{"compound": "Ba6ZrSe8", "space_group": "Fm-3m", "method": "PET-OMAD-S (machine-learned potential)", "lowest zone-center optical phonon frequency (negative if imaginary) [cm-1]": 44.20, "average lattice thermal conductivity at 300 K [W/(m K)]": 1.853, "Tr(κL)/3 at 300 K with zero isotopic mass variance [W/(m K)]": 1.863}
{"compound": "ordered CaGe0.5Si0.5N2", "space_group": "I-4", "method": "r2SCAN", "remark": "doubtful", "hole effective mass mh* harmonically averaged over directions [m₀]": 1.092}
{"compound": "GaAl5P3As3", "space_group": "Pmm2", "method": "LDA", "calculated Eg [eV]": 1.05}
{"compound": "In2Ga2PSbN2", "space_group": "Pm", "method": "HSE06", "formation enthalpy [eV atom⁻¹]": 0.03}